Calculated properties

* PtGeS [Pca21], carriers: electrons: HSE06 without spin-orbit coupling, at 300 K electron density-of-states effective mass (HSE06 without spin-orbit coupling) 0.64 m_0